Computed values

caesium tetrachloroaluminate (Pnma) / r2SCAN+rVV10 shifted to the HSE06 gap / static index of refraction (electronic only): 1.62 / clamped-ion dielectric permittivity ε(∞): 2.61 / RI at 589 nm: 1.63 / long-wavelength birefringence: 0.009 / refractive-index anisotropy at 589 nm: 0.009 / Abbe no.: 53
Na3Ba3SbAs2 (P-62m) / r2SCAN+rVV10 shifted to the HSE06 gap / static index of refraction (electronic only): 2.81 / clamped-ion dielectric permittivity ε(∞): 7.92 / RI at 589 nm: 3.47 / long-wavelength birefringence: 0.003 / refractive-index anisotropy at 589 nm: 0.292 / E_onset (direct absorption, α = 1/μm): 1.60 eV
CsRb2Mg2Cl7 (I4/mmm) / r2SCAN+rVV10 shifted to the HSE06 gap / static index of refraction (electronic only): 1.67 / clamped-ion dielectric permittivity ε(∞): 2.78 / RI at 589 nm: 1.69 / long-wavelength birefringence: 0.001 / refractive-index anisotropy at 589 nm: 0.002 / Abbe no.: 51
RbPt(SO4)2 (P-1) / r2SCAN shifted to the HSE06 gap / static index of refraction (electronic only): 1.95 / clamped-ion dielectric permittivity ε(∞): 3.80 / RI at 589 nm: 2.18 / long-wavelength birefringence: 0.453 / refractive-index anisotropy at 589 nm: 0.635 / E_onset (direct absorption, α = 1/μm): 1.81 eV
Tl2HCl3 (P-1) / r2SCAN+rVV10 shifted to the HSE06 gap / static index of refraction (electronic only): 1.95 / clamped-ion dielectric permittivity ε(∞): 3.81 / RI at 589 nm: 2.01 / long-wavelength birefringence: 0.102 / refractive-index anisotropy at 589 nm: 0.110 / Abbe no.: 22
AgPO3 (P21/c) / r2SCAN shifted to the HSE06 gap / static index of refraction (electronic only): 1.74 / clamped-ion dielectric permittivity ε(∞): 3.03 / RI at 589 nm: 1.76 / long-wavelength birefringence: 0.055 / refractive-index anisotropy at 589 nm: 0.059 / Abbe no.: 50
C5H6O6U (P21/c) / r2SCAN+rVV10 shifted to the HSE06 gap / static index of refraction (electronic only): 1.70 / clamped-ion dielectric permittivity ε(∞): 2.89 / RI at 589 nm: 1.73 / long-wavelength birefringence: 0.044 / refractive-index anisotropy at 589 nm: 0.049 / Abbe no.: 39
Li3FeIn2O6 (C2/m) / r2SCAN+U shifted to the HSE06 gap / static index of refraction (electronic only): 1.95 / clamped-ion dielectric permittivity ε(∞): 3.81 / RI at 589 nm: 2.00 / long-wavelength birefringence: 0.092 / refractive-index anisotropy at 589 nm: 0.103 / Abbe no.: 26